Computed values

At the vdW-DF3-opt1 level, an Au_Zn (q = 0) center (site 3 of 3) in Y2Au4Zn5 in No. 69 (33-atom supercell, referenced to the pure elements) (remark: doubtful: it includes the strain energy of another functional's geometry) shows a formation energy of 0.24 eV.

According to SevenNet-l3i5+D3(BJ) (machine-learned potential), an O_i (q = 0) center in LiAlPb2O6 in No. 146 (40-atom supercell, referenced to the pure elements) has a formation energy of 1.54 eV.

At the hybrid DFT (HSE06) level, a V_Co (q = 0) center in CeCo3B2 in No. 191 (36-atom supercell, referenced to the pure elements) (remark: doubtful: it includes the strain energy of another functional's geometry) shows a formation energy of 2.47 eV.

According to rVV10, a V_S (q = 0) center (site 2 of 4) in TiPt3S8 in No. 164 (48-atom supercell, referenced to the pure elements) has a formation energy of 1.89 eV.